| Crystal | System | Functional | Remark | Bader charge on the reacting O atom in the transition state [e] | Bader charge on the reacting H atom in the transition state [e] | Bader charge on the reacting Si atom in the transition state [e] | Bader charge on the reacting N atom in the transition state [e] |
|---|---|---|---|---|---|---|---|
| α-cristobalite SiO2(101) surface with 4.9 single silanol groups/nm² | reaction Ga-O-H* + SiH(NMe2)3 → Ga-O-SiH(NMe2)2* + HNMe2 (next cycle's ligand exchange; following O-H* + GaMe3 → O-GaMe2* + CH4 and then O-GaMe2* + H2O → O-GaMe(OH)* + CH4 and then O-GaMe(OH)* + H2O → O-Ga(OH)2* + CH4; the grafted Ga is bonded to one O and one OH of the surface), 1.63 nm² supercell | r²SCAN+rVV10 | the starting surface has a lower form; charges from the smooth valence density | -1.30 | 0.56 | 2.91 | -1.46 |